DFT results

Q: What does rev-vdW-DF2 give for the reaction MoO(OH)Cl2* + H* → MoOCl2* + H2O* on Mo/N-terminated β-Mo2N(001) (remark: this method puts whole depositions too far uphill)?
A: The reaction energy relative to isolated adsorbed species, without coadsorbate interactions is 1.53 eV.